DFT results

| formula | symmetry | theory | bulk modulus B [GPa] |
|---|---|---|---|
| cesium strontium iodide | Pm-3m | PBE | 13 |